Computed values

DFT-r2SCAN run on LaNiZn (#12) finished: average Bader volume per La atom = 23.4 Å³, average Bader volume per Ni atom = 17.1 Å³, average Bader volume per Zn atom = 20.6 Å³
DFT-r2SCAN run on CaMg₂Au₄ (#139) finished: abs(C_Q) for Mg = 1.39 MHz, highest NQR transition frequency for Mg = 0.417 MHz